Calculated properties

Task: estimate the MACE-MPA-0 (machine-learned potential) result for Pt3Au (C2/c).
Answer: formation energy 0.0 eV atom⁻¹

Task: estimate the PET-MAD-S 1.6 (machine-learned potential) result for Ti(Hf) in rhombohedral HfZrCN (#160) (1-in-7 replacement).
Answer: substitution energy 0.3 eV

Task: estimate the DFT (PBEsol) result for orthorhombic SnPbGeSiO8 (#47).
Answer: cell volume per atom 11 A^3/atom

Q: What does DFT (PBE) give for orthorhombic CdMgZn2Se2Te2 (#35)?
A: The hole effective mass mh* harmonically averaged over directions is 0.233 m0, the VRH shear modulus G is 18.05 GPa, the aggregate Young's modulus Y (VRH) is 47.60 GPa, the highest Γ-point phonon frequency of the simulation cell is 266.5 cm-1, the ΔH_mix relative to CdZn3Se2Te2 (Cmm2) and CdMg3Se2Te2 (Cmm2) is 5.105 meV per atom and the Poisson's ratio (Hill) is 0.319.